Computed values

Compound  Space group  Theory  Bader charge of O [e]
Li2Cd2O3  #12  r²SCAN  -1.37
Li4Pt3O8  C2/m  r²SCAN  -1.04